## TaMn4Al3 in P4/mmm, no. 123
MACE-MPA-0 (machine-learned potential) results
min. optical phonon freq. at Γ (imag. as negative): 92.05 cm-1

## Ti6RhNi5 in C2/m
MACE-MPA-0 (machine-learned potential) results
min. optical phonon freq. at Γ (imag. as negative): 34.12 cm-1

## MgZrSb in I4/mmm, no. 139
PET-OMat-S (machine-learned potential) results
min. optical phonon freq. at Γ (imag. as negative): 87.86 cm-1

## Pt2NiCuAl6 in P3m1, no. 156
SevenNet-0 (machine-learned potential) results
min. optical phonon freq. at Γ (imag. as negative): 48.89 cm-1

## Mn5Ni in P-62m
MEAM (force field) results
min. optical phonon freq. at Γ (imag. as negative): 127.7 cm-1

## RaCd2P2 in I4/mmm
PET-MAD-S 1.6 (machine-learned potential) results
min. optical phonon freq. at Γ (imag. as negative): 37.16 cm-1

## Sr2MnO3F in P4/nmm, no. 129
PBEsol results
remark: not the ground state
min. optical phonon freq. at Γ (imag. as negative): 54.09 cm-1

## TaCoCuAl in P4mm
PBEsol results
min. optical phonon freq. at Γ (imag. as negative): 136.3 cm-1